Computed values

Tl2SBr6 (space group Fm-3m) by hybrid DFT (HSE06) -> calculated band-gap energy 1.90 eV
K2Pb(CO3)2 (space group R-3m) by hybrid DFT (HSE06) -> calculated band-gap energy 4.58 eV